Within DFT-r2SCAN, VTi2B3 [Cmcm] is found to have a lowest principal resistivity ρ_min at 300 K (phonon scattering only) of 9.42 μΩ cm, a resistivity anisotropy ρ_max/ρ_min of 3.66, a phonon contribution to the resistivity at 77 K (Ziman formula, r2SCAN meta-GGA) of 0.70 μΩ cm, a r2SCAN phonon-limited TCR at 300 K of 0.485 % per K, a r2SCAN Drude scattering time τ at 300 K of 15.0 fs and an intraband plasma energy at the r2SCAN level of 4.30 eV. TiSiTe [P4/nmm] (spin-orbit: if heavy) was studied in the Boltzmann equation for a metal (on r²SCAN's electron-phonon coupling, with PBEsol's spin-orbit correction), where its lowest principal resistivity ρ_min at 300 K (phonon scattering only) equals 14.77 μΩ cm, its resistivity anisotropy ρ_max/ρ_min equals 18.10, its electron transport relaxation time τtr at 300 K (Drude model, r2SCAN, incl. any SOC correction) equals 26.2 fs and its r2SCAN resistivity of a square wire of width 8 nm at 300 K, including any spin-orbit correction equals 35.7 μΩ cm.